First-principles data

formula	symmetry	method	lowest zone-centre optic mode frequency (negative when imaginary) [cm-1]
hexagonal NbNi	P-6m2, hexagonal	SevenNet-0 (machine-learned potential)	114.8